HfVPtSe6 [P3m1] by r2SCAN (remark: doubtful: it includes the strain energy of another functional's geometry) -> energy of formation -0.91 eV/atom